compound; space group; system; functional; remark; result
bare GaAs(110); -; "surface Ga atom (bonded to 3 As, and to N of the adsorbate; 0.2 Å below the adsorbate-free surface's top heavy atom; one of 2 alike) beside intact adsorbed Zr(NMe2)4, coverage 0.74 per nm²"; PBEsol ΔSCF on r²SCAN+rVV10 geometries; "its lab check passed, but had no case like this; its calibration, in a metal, may not carry over"; core-level Ga 2p3/2 binding energy (from the vacuum level of the adsorbate-free surface, calibrated to one measured line) 1121.63 eV
surface reaction SiCl2_ad → SiCl_ad + Cl_ad on Si-terminated Mo3Si(110) in the presence of 14.8 coadsorbed F per nm²; -; 1.35 nm² of surface per periodic cell; RPBE//rev-vdW-DF2; "not checked against measurements; the surface itself rearranges; the layer rearranges into a lower form than its reference; the layer rearranges into a higher form than its reference, and a lower one may exist; the layer has a lower arrangement that the search missed; may include a further rebuilding of the surface"; reaction energy (each species adsorbed separately) 0.25 eV
initially bare hexagonal La2O3(0001), after replacing 5.8 O per nm² by 2 F each; -; 1.20 nm² cell; r²SCAN+rVV10; "a rebuilt layer, which a real surface needn't reach; the slab may be too thin"; "mean Bader charge before the modification (surface La bonded to 3 F of the added atoms) 2.09 e; mean Bader charge after the modification (surface La bonded to 3 F of the added atoms) 2.17 e; mean length of the intact back bonds to O before the modification (surface La bonded to 3 F of the added atoms) 2.594 Å; mean length of the intact back bonds to O after the modification (surface La bonded to 3 F of the added atoms) 2.390 Å"
a free-standing (101) film of 8 cation layers cut from polar orthorhombic (Pca21) HfO2; -; polar axis c, with 1 × (O added as a peroxide) on each face per 36 Å² cell; r²SCAN+rVV10; "not checked against measurements; it may have no barrier to the lower form; only metastable"; polar displacement of the cations relative to the anions in the film's middle (toward the positive face) 0.062 Å
indium gallium oxide (amorphous, 1 In per 1 Ga); -; "O atom (neighbours Ga at 1.91 Å (which has 4 O), In at 2.05 Å (4 O), In at 2.19 Å (5 O); 3.4 Å from the defect) at an O vacancy with one H 3.4 Å away (charge 0; as H on metal; the missing O was bonded to 3 In and 1 Ga; the metals nearest to the vacant site are In at 1.6 Å, Ga at 2.2 Å, In at 2.3 Å, In at 3.3 Å and Ga at 3.6 Å)"; LAK on r²SCAN geometries; "a learned potential made the glass; this form is never the stable one in HSE06"; "net s spin on the atom (in its PAW sphere) 0.005 electrons; net p spin on the atom (in its PAW sphere) 0.064 electrons"
α-cristobalite SiO2(101) with 4.9 single silanols per nm²; -; band of the Hf-Cl stretch of Cl bonded to Hf (2 modes per cell) at the reacting site after the step O-HfCl3* + MeNH2 → O-HfCl2(NHMe)* + HCl (earlier: HfCl4 binds at O-H and loses Cl as HCl), 1.6 nm² cell; r²SCAN+rVV10; "such values missed their lab check in r2SCAN+rVV10; the product may have lower forms; less sure, as it couples to atoms that were held"; "harmonic wavenumber of the band's lowest mode 333 cm-1; harmonic wavenumber of the band's highest mode 367 cm-1; harmonic wavenumber (as seen by a field normal to the surface) 364 cm-1; harmonic wavenumber (as seen by a field parallel to the surface) 358 cm-1"
glassy HfSiO4; -; reaction Hf-O + CH3OH → Hf-OCH3 + H-O of one molecule with one Hf-O bond, single typical site: bond length 2.02 Å, Hf under attack with 6 O neighbors, departing O with 3 Hf neighbors and angles to the bond of 113° and 147°; r²SCAN+rVV10; "not checked against measurements; a learned potential made the glass; other bonds change too; the search is unsure in glasses with a metal"; energy of the molecule beside the bond before it reacts (relative to the free gas and the empty glass) 0.06 eV
clean Ge(111)-2×2 with adatoms; -; "reaction NH3(g) → NH2* + H* (dissociative adsorption; NH2 goes to the Ge adatom and H to the Ge rest atom) at an adatom and the nearest rest atom (bare Ge and bare Ge), 1.66 nm² cell"; r²SCAN+rVV10; -; "length of the new N-Ge bond in the product 1.85 Å; length of the new H-Ge bond in the product 1.54 Å"
amorphous In-Ga-Zn oxide (In:Ga:Zn = 3:2:1); -; "In atom (with a share of the trapped electrons; neighbours O at 2.12, 2.18, 2.26 and 2.45 Å; nearest metal Ga at 3.10 Å; 1.76 Å from the defect) at an O vacancy (charge 0; the missing O was bonded to 2 In and 1 Ga; nearest metals In at 1.5 Å, In at 1.8 Å, Ga at 2.2 Å, In at 3.6 Å and Ga at 3.7 Å)"; HSE06 ΔSCF on r²SCAN geometries; "not checked against measurements; a learned potential made the glass; the structure isn't a minimum in HSE06"; core-level In 3d binding-energy shift (relative to its element's mean in the defect-free film) -0.28 eV
Sn_Zn defect near the interface between amorphous Al2O3 and the amorphous InGaZn4O7 beneath it; -; z = 2.7 Å into a-InGaZn4O7 (z = 0 at interface 2), bonding neighbors: 4 O; r²SCAN; "one site in one model; one charge is only metastable; the glass itself may hold the carrier; the same calculation in HSE06 missed its lab check"; transition level above valence band of amorphous InGaZn4O7 (+2/+1) 2.12 eV
SiC; No. 186; Mg_Si at the Si core of the vacancy-type Frank partial dislocation, polytype 4H, Burgers vector b = 1/4[0001], line sense ⟨11-20⟩, fault lying in (0001), best core structure located, defects 12.3 Å apart along the core; r²SCAN; "this method missed its lab check in Si; the clean core has a lower form, which was corrected for; the core shifts or is rebuilt, so it depends on the defects' spacing"; "binding energy to the dislocation (positive if they attract, Fermi level 0.57 eV above the valence band) 3.81 eV; binding energy to the dislocation (positive if they attract, Fermi level 1.74 eV above the valence band) 2.15 eV"
aqueous cleavage of the Si-O bond of Si(CH=CH2)(CH3)2-OSiH3 (a cluster model of a silylated oxide or low-k film) by water; -; 3 additional explicit water molecules, pure water, associative pathway, not the lowest one found; ωB97M-V/C-PCM//B3LYP-D4; this method missed its lab check; Gibbs energy barrier at 25 °C (largest rise from the reactants or any minimum reached first) 156.3 kJ/mol
water attack on the SiN_x model cluster Si(OH)3-NHSiH3 in the aqueous phase with rupture of the Si–N bond; -; 1 extra explicit H2O, pure water, associative mechanism; DLPNO-CCSD(T)/CBS//B3LYP-D4 plus ωB97M-V/SMD solvation; "this method missed its lab check; ωB97M-V's Si-N barriers are far below those from measured etch rates"; "Gibbs energy barrier at 25 °C (largest rise from the reactants or any minimum reached first) 109.0 kJ/mol; log10 of the Eyring rate per bond in s⁻¹ (25 °C, in pure water) -6.3"
a-InGaZnO4 at a low density of 4.75 g/cm³; -; "O atom (neighbours Ga at 1.88 Å (which has 4 O), In at 2.10 Å (5 O), In at 2.14 Å (5 O); 3.61 Å from the defect) at an O vacancy holding one H (charge -1; as H on metal; the missing O was bonded to 2 In, 1 Ga and 1 Zn; nearest metals In at 1.7 Å, Ga at 2.0 Å, In at 2.4 Å, Zn at 2.7 Å and Zn at 3.4 Å)"; LAK on r²SCAN geometries; "such values missed their lab check; a learned potential made the glass; it may ionize in a larger cell; metals trap two of the electrons, and in HSE06 such forms are almost never as stable as charge +1"; "quadrupole coupling C_Q of ¹⁷O 4.88 MHz; field-gradient asymmetry η 0.65"
interstitial O near the interface of amorphous ZrO2 on amorphous SiO2; -; 0.4 Å into the amorphous ZrO2 from interface 1, bonded to 1 O + 1 Zr at charge +2, bonded to 1 Si + 1 Zr at charge -2; r²SCAN; "one site in one model; a metastable level in HSE06; the glass itself may hold the carrier; includes a wider rearrangement of the stack; not converged with the cell's size; the same calculation in HSE06 missed its lab check"; "transition level above valence band of amorphous ZrO2 (+1/-2) 0.59 eV; transition level above valence band of amorphous ZrO2 (0/-1) 0.70 eV; transition level above valence band of amorphous ZrO2 (-1/-2) 0.46 eV"
tetragonal rutile SnO2; -; indium substituting for tin, charge 0, spin 1/2, about Cs symmetry, nucleus: Sn with 6 O at 2.06 to 2.08 Å, 3.69 Å from the atom with the most spin; DD-PBE0 on HSE06 geometries; the isotropic part lacks core polarization; "isotropic ¹¹⁹Sn hyperfine coupling a 11.6 MHz; axial ¹¹⁹Sn hyperfine coupling b (A∥ = a + 2b) -0.45 MHz"